N vacancy near the interface of pseudomorphic Al₀.₅Ga₀.₅N on GaN(0001), interface 1: Ga-polar GaN(0001) in contact with Al₀.₅Ga₀.₅N, site 6.1 Å into Al₀.₅Ga₀.₅N with 2 Al and 2 Ga neighbours by HSE (remark: one site in one model; this method missed its lab check) -> A_iso(69Ga) of the atom with the highest spin population, q = +2 96.9 MHz
InGaZnO4 (space group P2/m), Li on Zn's site next to Mg on Zn's site, Ga and Zn ordered in rows, charge +1, spin 1, about Cs symmetry, nucleus: Li with 4 O at 1.92 to 1.99 Å, part of the defect, 1.99 Å from the atom with the most spin by HSE -> ⁷Li A-tensor eigenvalue with the smallest absolute value -0.80 MHz, intermediate-magnitude principal value of the ⁷Li hyperfine tensor -3.62 MHz, ⁷Li A-tensor eigenvalue with the largest absolute value -5.54 MHz
reaction RhCl₃* → RhCl₂* + Cl* on Si-terminated MnP-type RhSi(011) (axes b < a < c) precovered with 15.2 H per nm², simulation cell of 1.58 nm² in the surface plane by harmonic transition-state theory on optB88-vdW//rev-vdW-DF2 (remark: the same calculation in rev-vdW-DF2 missed its lab check on clean surfaces' barriers; an adsorbed state may be short-lived; the saddle has no imaginary mode on a rigid slab; may be too fast, as any rise to the separated fragments isn't counted) -> log₁₀ of the forward rate constant kf (s⁻¹) at 200 °C 4.2, log₁₀ of the forward rate constant kf (s⁻¹) at 300 °C 5.6, log₁₀ of the forward rate constant kf (s⁻¹) at 400 °C 6.6
galena (PbS) (space group Fm-3m), interstitial As, in the growth that favours it most, with chemical potentials relative to the elements of 0 eV for As by r2SCAN+rVV10 with HSE06 band edges (remark: a lower state may be missing; the guest may have taken a host atom's site; not checked against measurements) -> formation energy E_f of the defect with charge +3 for a Fermi level at the top of the valence band 1.83 eV